Computed values

- CaMgCu (space group P4/nmm), Au substituting for Cu, 12.5% Au: r2SCAN change in cell volume per atom 0.477 %
- Ge$_{8}$SiC (space group Imm2, no. 44), neutral germanium-site vacancy ($\mathrm{V_{Ge}}$) (site 7 of 8), pure-element reservoirs, 50-atom supercell: LDA (remark: doubtful: it includes the strain energy of another functional's geometry) formation enthalpy 2.06 eV
- BaCaRh6Ge4 (space group P6/mmm): LDA (remark: doubtful) mean density of states in a window of roughly ±0.4 eV centred on E$_{F}$ 0.428 states/eV per atom
- WReS$_{4}$ (space group P-1, no. 2), 2D sheet, 2-layer stack: r2SCAN electron affinity (EA) 5.76 eV
- AgZnPS4 (space group I-4), (100) surface, 11.3 Å film: HSE06 electron affinity (EA) 3.18 eV
- Fe$_{3}$B$_{2}$ (space group P4/mbm, no. 127), (1 0 1) surface plane, film thickness 5.0 Å: PBEsol total magnetic moment per atom 1.02 μB/atom
- FeCoNi$_{4}$S$_{8}$ (space group I-4m2, no. 119), neutral sulfur-site vacancy ($\mathrm{V_{S}}$) (next to 1 Co and 3 Ni), 28-atom supercell: r2SCAN+rVV10 mean density of states in a window of roughly ±0.4 eV centred on E$_{F}$ 0.576 states/eV per atom
- RuRh, (10-11) slab, approximately 9 Å in thickness, {20-21}-oriented in the parent hexagonal frame, platinum in place of the outermost rhodium: PBEsol work function 5.13 eV
- Zn$_{2}$STe (space group P3m1, no. 156), aluminum atom occupying a zinc lattice site ($\mathrm{Al_{Zn}}$) (site 1 of 8), on 1 of 24 sublattice sites: HSE06 calculated largest energy gap near the Fermi level 0.972 eV, calculated E$_{gap}$ (HOMO-LUMO) 0.000 eV; vs measured: undoped ZnS0.5Te0.5 (alloy): band gap = 2.36 eV
- Tl5Br4I (space group C2/m), (100) surface, 6.8 Å film: PBEsol IP 5.39 eV
- ScAuIn (space group P-6m2), (11-20) surface, 9.3 Å film: HSE06 work function 4.46 eV
- RhNi$_{3}$Al$_{4}$ (space group P4/mmm, no. 123), (1 1 0) surface plane, film thickness 10.2 Å: r2SCAN specific surface energy 1.81 J m⁻²
- Fr$_{4}$AuBr$_{3}$ (space group Cmmm, no. 65), neutral bromine-site vacancy ($\mathrm{V_{Br}}$) (site 2 of 2), pure-element reservoirs, 32-atom supercell: PBEsol formation enthalpy 3.87 eV
- Ag$_{2}$Cu$_{5}$ (space group I4/mmm, no. 139), (1 0 0) surface plane, film thickness 5.5 Å: PBEsol work function 4.58 eV
- BaSrCa$_{2}$Sb$_{2}$O (space group I4mm, no. 107), (1 0 0) surface plane, film thickness 9.6 Å: r2SCAN+rVV10 IP 2.62 eV
- LiRuO$_{3}$ (space group Pnma, no. 62), (0 0 1) surface plane, film thickness 7.5 Å: HSE06 (remark: doubtful) electron affinity (EA) 5.63 eV
- Mo$_{10}$Si$_{5}$P (space group I422, no. 97), arsenic atom occupying a silicon lattice site ($\mathrm{As_{Si}}$) (next to 8 Mo and 2 P), on 1 of 15 sublattice sites: HSE06 substitution energy E$_{sub}$ 1.58 eV
- Cd2SnO4 (space group C2/m), neutral Cd-on-Sn antisite, 28-atom cell, from the pure elements: PBEsol formation enthalpy 4.80 eV
- BaPtZn (space group P6$_{3}$/mmc, no. 194), aluminum atom occupying a zinc lattice site ($\mathrm{Al_{Zn}}$), doped with 25% aluminum: r2SCAN+SOC mean density of states in a window of roughly ±0.4 eV centred on E$_{F}$ 0.495 states/eV per atom
- Hf$_{2}$PSe$_{2}$ (space group R-3m, no. 166), 2D sheet, 1 ML: r2SCAN+D3(BJ) cleaving energy 0.42 J m⁻²
- Ta$_{2}$WMn (space group Fm-3m, no. 225), (1 1 0) surface plane, film thickness 6.6 Å: HSE06 calculated band gap 0.00 eV
- Au5Ag4Al (space group P4/mmm), (110) surface, 4.2 Å film: PBEsol specific surface energy 1.15 J m⁻²
- CsRb2Ag3AsP (space group R3m): LDA orientationally averaged effective hole mass (harmonic average) 0.463 m0, ΔE$_{mix}$ vs. R-3m CsRb$_{2}$Ag$_{3}$As$_{2}$ and R-3m CsRb$_{2}$Ag$_{3}$P$_{2}$ 0.778 meV/atom
- Pd$_{3}$AuZn$_{4}$ (space group P4/mmm, no. 123), (1 1 0) surface plane, film thickness 8.2 Å: HSE06 (remark: doubtful: it includes the strain energy of another functional's geometry) specific surface energy 1.24 J m⁻²
- Ta$_{6}$PtSn (space group Pm-3, no. 200), neutral tin-on-platinum antisite defect ($\mathrm{Sn_{Pt}}$), pure-element reservoirs, 32-atom supercell: r2SCAN formation enthalpy 1.08 eV
- In$_{2}$Al$_{3}$As$_{4}$Sb (space group I-4m2, no. 119), sulfur atom occupying an arsenic lattice site ($\mathrm{S_{As}}$) (site 2 of 2), on 1 of 12 sublattice sites: r2SCAN+D3(BJ) calculated largest energy gap near the Fermi level 0.961 eV, calculated E$_{gap}$ (HOMO-LUMO) 0.000 eV
- LaH$_{2}$I (space group P-3m1, no. 164), 2D sheet, 2-layer stack: r2SCAN+D3(BJ) orientationally averaged effective hole mass (harmonic average) 2.202 m0
- W$_{4}$MoC$_{5}$ (space group P-6m2, no. 187), niobium atom occupying a tungsten lattice site ($\mathrm{Nb_{W}}$) (site 1 of 2), on 1 of 16 sublattice sites: r2SCAN+SOC mean density of states in a window of roughly ±0.4 eV centred on E$_{F}$ 0.190 states/eV per atom
- BaSrTaNbO6 (space group F-43m): LDA mean density of states in a window of roughly ±0.4 eV centred on E$_{F}$ 0.250 states/eV per atom
- CsRbBi$_{2}$S$_{4}$ (space group C2, no. 5), germanium atom occupying a bismuth lattice site ($\mathrm{Ge_{Bi}}$) (site 2 of 2), doped with 25% germanium: r2SCAN calculated largest energy gap near the Fermi level 2.023 eV, calculated E$_{gap}$ (HOMO-LUMO) 0.000 eV
- YScAs (space group P4/nmm, no. 129): PET-MAD-S 1.6 (machine-learned potential) Voigt–Reuss–Hill shear modulus 57.39 GPa, E$_{VRH}$ 137.8 GPa, C$_{11}$ 137.2 GPa, C$_{12}$ 60.87 GPa, C$_{13}$ 33.60 GPa, C$_{33}$ 160.7 GPa
- PbS (space group P6$_{3}$/mmc, no. 194), (11-20) surface plane, film thickness 12.2 Å: LDA specific surface energy 0.48 J m⁻²